First-principles data

GGA-PBE predicts that MnFe<sub>3</sub>Pd<sub>4</sub> in No. 139 has an average volume per atom of 14.1 Å3/atom.